Ti₂IrGe₂ (C2/m), (001) surface plane, 8.4 Å thick layer by PBEsol => surface energy per unit area 1.53 J/m²
W3S4Te2 (Cm), sheet, 2 layers by r2SCAN+D3(BJ) (remark: doubtful) => valence band maximum below the vacuum level 3.62 eV
SrMnSb₂ (P4/nmm) by MACE-MPA-0 (machine-learned potential) (remark: not the ground state) => atomic volume 27.8 A^3/atom
Sr₂Cu₃O₅ (Cmmm), indium replacing copper (site 1 of 2), 1 of 12 replaced by r2SCAN+D4 => substitution energy -0.90 eV
CuGaSi2O6 (R3), neutral Cu-on-Si antisite (site 1 of 2), 40-atom cell, from the pure elements by r2SCAN => E_f 4.27 eV
MgSn₃Zn₂O₆ (Cm), neutral vacancy on the zinc sublattice (site 2 of 2), 24 atoms per supercell by HSE06+D3(BJ) (remark: doubtful: the run may have ended in a false, metastable or unconverged electronic or spin state) => calculated largest energy gap near the Fermi level 2.857 eV, calculated E_LUMO − E_HOMO 0.000 eV
Sr₃CaPd₄Cu₂Ge₆ (Cm) by r2SCAN => DOS near E_F (about ±0.4 eV) 0.494 states/eV per atom, ΔH_mix relative to Ca₂Pd₂CuGe₃ (Amm2) and Sr₂Pd₂CuGe₃ (Amm2) 1.085 meV/atom
Zr₂MoRh (Fm3̄m) by r2SCAN => cell parameter a 6.589 Å, calculated density 8.853 g cm⁻³, nearest-neighbor distance averaged over all atoms 2.853 Å, minimum nearest-neighbour distance 2.853 Å
Hf2NbMoC4 (R3m) by MS0 (remark: doubtful: it includes the strain energy of another functional's geometry) => formation energy -0.54 eV atom⁻¹
TiFeCo₄ (F4̄3m), gold replacing cobalt, 1 of 16 replaced by r2SCAN (remark: doubtful) => DOS near E_F (about ±0.4 eV) 0.991 states/eV per atom, spin polarization ratio near the Fermi energy -55.68 %, net spin magnetization integrated over the cell 32.67 μB, largest local magnetic moment (spin contribution) 3.146 μB
Ag2CdSnSe4 (Pm), neutral Sn-on-Cd antisite, 32-atom cell, from the pure elements by HSE06 (remark: doubtful: it includes the strain energy of another functional's geometry) => E_f 0.16 eV
α-SnO (P4/nmm), cobalt replacing tin, 1 of 16 replaced by HSE12 => net spin magnetization integrated over the cell 3 μB, largest local magnetic moment (spin contribution) 2.654 μB
Ba2MnWO6 (I4/mmm) by HSE06 (remark: not the ground state; doubtful) => calculated largest energy gap near the Fermi level 2.199 eV
SrNiF₄ (Cmc2₁) by HISS (remark: not the ground state) => calculated energy gap 7.05 eV
PbSn₄S₅ (I4), (100) surface plane, 18.3 Å thick layer by MS1 => electron affinity 3.37 eV
CrGaAl₂ (I4/mmm), neutral chromium-on-gallium antisite defect, 32-site supercell, all Δμ = 0 relative to the elemental phases by HSE06 (remark: doubtful: it includes the strain energy of another functional's geometry) => E_f 0.24 eV
Mo₂CSi (P6̄m2) by PET-MAD-S 1.6 (machine-learned potential) => bulk elastic modulus 253 GPa
SrNb₆Sn₆ (P6/mmm), neutral vacancy on the tin sublattice (site 1 of 3), 26-site supercell, all Δμ = 0 relative to the elemental phases by PBEsol => E_f 3.91 eV
PdCu6 (R-3m) by HSEsol => DOS near E_F (about ±0.4 eV) 0.225 states/eV per atom
Ba2HfS2Se2 (I4/mmm), (001) surface, 16.2 Å film by HSE06 => calculated lowest direct band-gap energy E_dir 1.500 eV
Rb (I4/mmm), (001) surface plane, 21.3 Å thick layer by r2SCAN => surface energy per unit area 0.10 J/m²
NaGaAs (C2/m), neutral Ga vacancy, 36-atom cell by r2SCAN+D3(BJ) (remark: doubtful) => net spin magnetization integrated over the cell 0.500 μB, largest local magnetic moment (spin contribution) 0.101 μB
SnSb₂Te₄ (R3̄m), cobalt replacing tin, 1 of 4 replaced by r2SCAN+rVV10 => substitution energy 1.27 eV
4H-SiC (P63mc), B substituting for C (site 2 of 2), 1 in 16 by r2SCAN => calculated largest energy gap near the Fermi level 1.854 eV, calculated E_LUMO − E_HOMO 0.000 eV; vs measured: undoped SiC (4H, P63mc): band gap 3.2 eV (298 K)